First-principles data

We ran r²SCAN+rVV10 on the band of the antisymmetric C-H stretch of CH3 bonded to Si (2 modes per cell) at the reacting site after the step SiHMe3 → SiMe3* + H* on clean Mo(110) (slab model with a cell area of 1.1 nm²) (remark: not checked against measurements; the product may have lower forms) and found that its IR band intensity per simulation cell (electric field along the surface normal) is 2.9 km/mol.

We ran r²SCAN+rVV10 on an isolated slab with 6 metal-atom layers built from bulk ferroelectric Pca21 Hf₀.₅Zr₀.₅O₂ in the (100) orientation (P along c, Hf and Zr in alternate planes, 1×2 periodicity, bare slab, doping 2 Dy_Hf and 1 V_O per 51 Å², dopant sites in the first cation layer at the face with the lower vacuum level before doping) (remark: not checked against measurements; the doped film is only metastable) and found that its average effective coordination number of Dy is 5.0, its average bond length around dysprosium is 2.231 Å, its mean QTAIM charge of Dy is 2.10 e, its d_min(Dy–Dy) is 4.30 Å, its separation of the closest Dy–V_O pair is 2.50 Å and its avg. bond-vector change (far from dopants) is 0.02 Å.

When a defect pair of a Zn substitutional on Al and H in an interstitial position in sapphire (alumina) (net spin moment: 1 μB for charge +1, 0 μB for charge 0) is calculated with DD-r²SCAN, the mass-weighted displacement ΔQ between charge states +1 and 0 is 2.47 amu^½ Å and the largest shift in atomic position between the relaxed +1 and 0 charge states is 0.23 Å.

When a defect pair of a Ba substitutional on Hf and a Zr substitutional on Hf in monoclinic hafnium oxide (spin-1/2 center with charge -1 and roughly C1 symmetry) is calculated with DD-PBE0 on HSE06 geometries (remark: this charge is never the stable one), the total spin-up minus spin-down population of the Ba atoms is 0.02 electrons, the total spin-up minus spin-down population of the Hf atoms is -0.03 electrons, the total spin-up minus spin-down population of the O atoms is 1.00 electrons and the total spin-up minus spin-down population of the Zr atoms is 0.00 electrons.

We ran optB86b-vdW on r²SCAN geometries on a Sb substitutional on Al in ScAl (Pm3̄m, #221) (remark: not checked against measurements) and found that its dissolution energy of Sb with elemental bulk Sb and Al as reference states is 0.23 eV.

When a K substitutional on Ta in anosovite-type tantalum(V) nitride (site 8f (6 × N, mean bond length 2.09 Å)) is calculated with r²SCAN with HSE06 band edges (remark: a lower state may be missing), the lowest value of q among the stable charge states is -4 e.

When the bound He–vacancy pair, with the vacancy on the Si site, in iridium monosilicide (IrSi) (Pnma, #62) (6 Ir and 2 Si around the helium atom) is calculated with PBEsol on rescaled r²SCAN geometries (remark: not checked against measurements), the ZPE-uncorrected E_bind(He_i–vacancy) with attraction taken as positive is 1.68 eV and the vacancy trap binding energy for the helium interstitial (attraction positive, r2SCAN ZPVE included) is 1.75 eV.

When the 18 In atoms in a-InZnO (In:Zn = 1:3) (defect-free, melt-quenched sample 7) is calculated with DFT-r2SCAN (remark: not checked against measurements; a learned potential made the glass), the initial-state In 1s core-level shift (CLS) from the mean binding energy of all In sites, averaged over the 10 with 5 O nearest neighbours is -0.04 eV and the initial-state In 1s core-level shift (CLS) from the mean binding energy of all In sites, averaged over the 7 with 6 O nearest neighbours is 0.03 eV.

When the gas-phase dissociation Ni(CO)3(CNMe)⁻ (in loosely held pieces) → Ni(CO)3⁻ + CNMe (CNMe: methyl isocyanide) is calculated with ωB97M-V//ωB97X-D3(BJ) (remark: not checked against measurements; the double hybrid and the other functionals disagree), the energy of dissociation at 0 K is 0.41 eV.

When a defect pair of a C substitutional on B and a Mg substitutional on B in boron nitride (BN) (F4̄3m, #216) (charge +1, spin 1/2, about Cs symmetry, nucleus: N with 3 B at 1.50 to 1.51 Å and 1 Mg at 1.83 Å, 3.02 Å from the atom with the most spin, mean of 2 alike) is calculated with r²SCAN on HSE06 geometries, the ¹⁴N nuclear quadrupole coupling constant is -3.12 MHz and the N↑ − N↓ in the atom's Voronoi cell is 0.042 electrons.

When a defect pair of a F substitutional on O and a Ta substitutional on Hf in ordered Hf₀.₅Zr₀.₅O₂ (Pc, #7) (polar orthorhombic phase, Hf and Zr in alternate (001) planes, charge -1, spin 1/2, on the O site with 2 Hf and 2 Zr at a mean 2.19 Å, about C1 symmetry, nucleus: O with 1 Ta at 2.09 Å, 2 Zr at 2.09 to 2.10 Å and 1 Hf at 2.48 Å, 2.09 Å from the atom with the most spin) is calculated with DFT-HSE06 (remark: this charge is never the stable one), the principal component of A(¹⁷O) with the smallest absolute value is 2.98 MHz, the ¹⁷O principal hyperfine coupling constant (middle by magnitude) is 5.59 MHz, the largest-magnitude principal value of the ¹⁷O hyperfine tensor is -12.8 MHz and the core-polarisation term of the isotropic ¹⁷O HFCC is 3.20 MHz.

We ran harmonic transition-state theory on optB88-vdW//rev-vdW-DF2 on the reaction Rh(Me-amd)(CO)2* → Rh(Me-amd)(CO)* + CO* on Rh(111) precovered with 23.5 B per nm² (1.57 nm² cell, Me-amd: N,N'-dimethylacetamidinate) (remark: the same calculation in rev-vdW-DF2 missed its lab check on clean surfaces' barriers; the surface itself rearranges; an adsorbed state may be short-lived; the layer has a lower arrangement that the search missed; the search may have missed a lower arrangement of the layer; may be too fast, as any rise to the separated fragments isn't counted) and found that its 200 °C forward rate constant, log10(k/s⁻¹) is 1.5, its 300 °C forward rate constant, log10(k/s⁻¹) is 4.1 and its 400 °C forward rate constant, log10(k/s⁻¹) is 6.0.

When the addition reaction OsO₄ + GeH₄ → OsO₂(GeH₃O)(OH) in the gas phase is calculated with ωB97M-V//ωB97X-D3(BJ) (remark: not checked against measurements), the ΔHr(T = 298 K) is -183.5 kJ mol⁻¹, the Gibbs free energy of reaction at 100 °C and 1 bar is -140.5 kJ mol⁻¹, the Gibbs free energy of reaction at 200 °C and 1 bar is -128.3 kJ mol⁻¹, the Gibbs free energy of reaction at 300 °C and 1 bar is -116.2 kJ mol⁻¹ and the Gibbs free energy of reaction at 400 °C and 1 bar is -104.2 kJ mol⁻¹.

We ran DFT-r2SCAN on K on Ru's site in amorphous Ru50Zr50 (mean over sites) (remark: a learned potential made the glass) and found that its Bader partial charge of potassium is 0.47 e, its V_Bader(K) is 15.1 Å^3, its K magnetic moment is 0 μB and its distance from K to its nearest neighbor is 2.80 Å.

When B on Ga's site next to O on As's site in zinc-blende GaAs (F-43m) (charge 0, spin 1/2, about C3v symmetry, nucleus: As with 4 Ga at 2.45 to 2.46 Å, 5.85 Å from the atom with the most spin, mean of 3 alike) is calculated with DFT-HSE06 (remark: this charge is never the stable one; the isotropic part lacks core polarization; in a test radical the isotropic part was over 25% off the all-electron value), the A_iso(⁷⁵As) is 71.5 MHz and the ⁷⁵As anisotropic hyperfine constant b (A∥ = a + 2b) is 6.59 MHz.

We ran ωB97M-V//r²SCAN+rVV10 on the reaction Sr* + F* + HI(g) → SrI* + HF(g) at a top Sr atom (originally bonded to 7 F) on SrF₂(111) facet (in-plane supercell area: 1.29 nm2) (remark: not checked against measurements) and found that its ΔE_uptake of the ligand is -0.29 eV.

When a P substitutional on Al in ordered In₀.₂₅Al₀.₇₅As (P4̄3m, #215) (ordered phase of the alloy) is calculated with DD-RSH-CAM (remark: a charge may not be stable), the lowest value of q among the stable charge states is -2 e.

We ran DFT-r2SCAN on a defect pair of an Al substitutional on Si and a C vacancy in 4H-silicon carbide (P6₃mc, #186) (Si at the h site, C at the k site, total moment 0 μB for q = -1 and 1 μB for q = -2, metastable geometry for q = -1) (remark: the spin is unsure; this method missed its lab check) and found that its (-2/-1) CTL above the VBM is 2.56 eV and its (-2/-1) CTL below the CBM is 0.05 eV.

We ran DFT-r2SCAN on (111) cleavage through a layer of substitutional Cr on Ir sites in iridium (Ir) (Fm3̄m, #225) (3.91 Cr atoms/nm² (1 per 4 primitive surface cells), charge-neutral supercell, cleaved between atomic layers 2.22 Å apart) (remark: r2SCAN probably overstates the clean faces' magnetism) and found that its largest local moment μ_max for a cleavage gap opened by 0.25 Å without relaxation is 2.60 μB, its largest local moment μ_max for a cleavage gap opened by 0.45 Å without relaxation is 2.70 μB, its largest local moment μ_max for a cleavage gap opened by 0.65 Å without relaxation is 2.77 μB, its largest local moment μ_max for a cleavage gap opened by 0.9 Å without relaxation is 2.81 μB, its largest local moment μ_max for a cleavage gap opened by 1.4 Å without relaxation is 2.86 μB and its largest local moment μ_max for a cleavage gap opened by 2.2 Å without relaxation is 2.87 μB.

We ran harmonic transition-state theory on RPBE//rev-vdW-DF2 on the reaction Al(CH3)3F* → Al(CH3)2F* + CH3* on Al-terminated D023-ZrAl3(110) (remark: no saddle was found on the path) and found that its 200 °C forward rate constant, log10(k/s⁻¹) is 10.3, its 300 °C forward rate constant, log10(k/s⁻¹) is 10.8, its 400 °C forward rate constant, log10(k/s⁻¹) is 11.2 and its log10 of the reverse reaction rate per site in s⁻¹ at unit coverages and 300 °C is 6.9.

We ran DFT-PBEsol on Ru₂Al₃ (I4/mmm, #139) (Os₂Al₃ prototype, [110] tensile loading, all other stresses zero) (remark: past the first instability in r2SCAN) and found that its tensile stress (true) at 25% extension is 33.9 GPa, its tensile stress (true) at 27.5% extension is 33.9 GPa, its tensile stress (true) at 30% extension is 33.6 GPa and its tensile stress (true) at 32.5% extension is 33.0 GPa.

When Hf–O bond cleavage in HfF₃-OHf(OH)₃ (a cluster model of HfO₂) by HF together with H₃O⁺ in aqueous solution (pathway with the new ligand coordinating to the metal first, 3 additional explicit waters, preformed etchant complex at 1 mol/L) is calculated with ωB97M-V/C-PCM//B3LYP-D4 (remark: this method missed its lab check; the change with temperature is unreliable; the metal has fewer neighbors than in many solids, so may react far more easily than its film; the metal may hold too few waters; ωB97M-V's barriers on metals are below measured ones; forms with a further bridge, which can be much lower, were left out), the log₁₀(k_TST/s⁻¹) per bond (80 °C, [preassociated etchant] = 1 M) is 7.4.

We ran rev-vdW-DF2 on adsorbed cyclo-C(O)CH₂CH₂CCHCH₂CH₂CH on the (111) surface of platinum and found that its nearest-neighbour O_ads–Pt_surf distance is 2.15 Å, its nearest-neighbour C_ads–Pt_surf distance is 2.08 Å, its d_O–C of the adsorbed species is 1.27 Å and its longest carbon-carbon bond length in the adsorbate is 1.57 Å.

When an In atom (bonded to 5 O; 3.51 Å from the defect) at interstitial H (charge -1; as a hydroxyl; nearest metals Zn at 2.3 Å, Zn at 2.3 Å, Zn at 2.5 Å, Zn at 2.6 Å and Zn at 2.8 Å) in amorphous In-Ga-Zn oxide (In:Ga:Zn = 2:1:3) is calculated with DFT-r2SCAN (remark: not checked against measurements; a learned potential made the glass; metals trap two of the electrons, and in HSE06 such forms are almost never as stable as charge +1; includes a lasting rearrangement of the glass; without the cell's charged background, about 0.2 eV higher per unit of positive charge; with the core hole its sign may differ), the initial-state ΔBE(In 1s) vs. the In mean in the defect-free film is -0.10 eV and the initial-state ΔBE(In 1s) vs. the same atom without the defect is 0.00 eV.